Computed values

r2SCAN meta-GGA predicts that AgPO3 (P212121) has a net spin moment of 0.0 μB per atom.

r2SCAN+rVV10 predicts that defect chalcopyrite CdGa2Se4 (I-4) has a net spin moment of 0.0 μB per atom.

r2SCAN meta-GGA predicts that monoclinic ordered In0.5Al0.5S (C2/c, No. 15) has a net spin moment of 0.0 μB per atom.

DFT (PBE) gives tetragonal GaKS2 (I-42d, No. 122) a net spin moment of 0.0 μB per atom.